A neutral Cd interstitial in Pb5CdS3Se3 (space group Pmm2) (24-atom cell) was studied in DD-r²SCANH (remark: doubtful), where its calculated energy gap between occupied and unoccupied states equals 0.156 eV.
Mo3VS6Se2 (space group P-6m2, no. 187) was studied in HSEsol (remark: doubtful: the moment doesn't fit the electron count, so bands are partly filled on this k-mesh), where its calculated energy gap between occupied and unoccupied states equals 0.000 eV and its largest local spin magnetic moment μ_spin equals 0.677 μB.
Within HSE12, the point defect P_S (site 2 of 2) in Rb2Ag2GeS4 (space group C2/c, no. 15) (substitution level 1/16) is found to have a calculated energy gap between occupied and unoccupied states of 1.657 eV, a M_tot per cell of 1 μB and a largest local spin magnetic moment μ_spin of 0.363 μB.
The point defect S_C (site 1 of 3) in moissanite-6H (SiC) (substitution level 1/24) was studied in DFT-HSE06, where its calculated energy gap between occupied and unoccupied states equals 0.779 eV.
The point defect Cr_Sn in Sr2SnO4 (space group P4_2/ncm, no. 138) (substitution level 1/4) was studied in RS-DDH, where its calculated energy gap between occupied and unoccupied states equals 3.443 eV, its M_tot per cell equals 2 μB and its largest local spin magnetic moment μ_spin equals 2.004 μB.
The neutral point defect Se_Ag in SrAgCrSe3 (space group P2_1/m, no. 11) (24-site supercell) was studied in DFT-PBEsol (remark: doubtful: the moment doesn't fit the electron count, so bands are partly filled on this k-mesh), where its calculated energy gap between occupied and unoccupied states equals 0.000 eV.
The neutral point defect Sb_In (site 6 of 6) in In6GaP6Sb (space group Cm, no. 8) (42-site supercell) was studied in WC, where its calculated energy gap between occupied and unoccupied states equals 0.000 eV.
Within DFT-PBEsol, the point defect Si_Al in In2Ga3AlSb6 (space group Pm, no. 6) (substitution level 1/4) is found to have a calculated energy gap between occupied and unoccupied states of 0.000 eV.
A neutral Y vacancy (6-fold site) in Y2SSe2 (space group Cmcm) (30-atom cell) was studied in DFT-HSE06, where its calculated energy gap between occupied and unoccupied states equals 0.000 eV.
Y5Sc3As8 (space group R-3m, no. 166) was studied in r²SCAN+rVV10, where its calculated energy gap between occupied and unoccupied states equals 0.000 eV.
The point defect Co_Ge in Y2GeO5 (space group C2/c, no. 15) (substitution level 1/4) was studied in DD-r²SCANH, where its calculated energy gap between occupied and unoccupied states equals 4.795 eV, its M_tot per cell equals 5 μB and its largest local spin magnetic moment μ_spin equals 3.320 μB.
The neutral point defect V_Ge (site 4 of 6) in SnGe6 (space group P-1, no. 2) (28-site supercell) was studied in DFT-HSE06, where its calculated energy gap between occupied and unoccupied states equals 0.000 eV.
Al6C3N2 (space group R-3m, no. 166) was studied in r²SCAN+rVV10, where its calculated energy gap between occupied and unoccupied states equals 0.046 eV.
Within r²SCAN+D4, N substituting for O (3-fold site) in InCu7O4 (space group C2/m) (12.5% N) is found to have a calculated energy gap between occupied and unoccupied states of 0.000 eV.
The neutral point defect V_O (2-fold site) in PrC3O6H3 (space group R3m, no. 160) (26-site supercell) was studied in HSE12s, where its calculated energy gap between occupied and unoccupied states equals 3.604 eV, its M_tot per cell equals 4 μB and its largest local spin magnetic moment μ_spin equals 1.912 μB.
Within DFT (LDA), the point defect Ir_Si in sinoite (Si2N2O) (substitution level 1/24) is found to have a calculated energy gap between occupied and unoccupied states of 0.384 eV.
Within DFT-PBEsol, Ge7S3SeTe3 (space group P1) is found to have a calculated energy gap between occupied and unoccupied states of 0.087 eV.
Within DFT-HSE06, a neutral Si vacancy (site 1 of 5) in SnSi7Ge8 (space group Pmm2) (32-atom cell) is found to have a calculated energy gap between occupied and unoccupied states of 0.000 eV, a M_tot per cell of 0.000 μB and a largest local spin magnetic moment μ_spin of 0.000 μB.
The neutral point defect V_F (site 2 of 3) in Li2MoOF5 (space group Cm, no. 8) (27-site supercell) was studied in CAM-B3LYP, where its calculated energy gap between occupied and unoccupied states equals 5.310 eV and its M_tot per cell equals 4 μB.
Within r²SCAN+D3(BJ)-ATM, the neutral point defect Ga_Se (site 3 of 3) in In3GaTeSe3 (space group Pmn2_1, no. 31) (32-site supercell) (remark: doubtful: the moment doesn't fit the electron count, so bands are partly filled on this k-mesh) is found to have a calculated energy gap between occupied and unoccupied states of 0.000 eV.
The neutral point defect V_Ge (site 9 of 14) in SnGe14Si (space group R3m, no. 160) (48-site supercell) was studied in DFT-HSE06, where its calculated energy gap between occupied and unoccupied states equals 0.000 eV and its largest local spin magnetic moment μ_spin equals 0.000 μB.
Within DFT-PBEsol, Br substituting for S (site 1 of 3) in HfSnS3Se (space group Imm2) (1 in 12) is found to have a calculated energy gap between occupied and unoccupied states of 0.000 eV.
Within HSE06+D3(BJ), Ti2Cl3Br3 (space group P-62m, no. 189) is found to have a calculated energy gap between occupied and unoccupied states of 1.636 eV.
Within DFT (LDA), Sn substituting for Al in Ga4AlAs4Sb (space group R3m) (1 in 4) is found to have a calculated energy gap between occupied and unoccupied states of 0.000 eV.